Calculated properties

At the GGA-PBE level, Li₃TaSe₂Te₂ [No. 8] (remark: doubtful: it includes the strain energy of another functional's geometry) shows an E − E(Cmm2 ordering) of -0.015 meV per atom. According to PBE+D3(BJ), CdZn₃S₂Te₂ [No. 38] (Imm2 configuration) has an E − E(Cmm2 ordering) of 3.523 meV per atom. At the AM05 level, ZrGe₂SiO₈ [No. 71] (remark: doubtful: it includes the strain energy of another functional's geometry) shows an E − E(Cmm2 ordering) of 9.939 meV per atom. At the GGA-PBEsol level, Hf₂SnSiO₈ [No. 65] (remark: doubtful: it includes the strain energy of another functional's geometry) shows an E − E(Cmm2 ordering) of -16.41 meV per atom.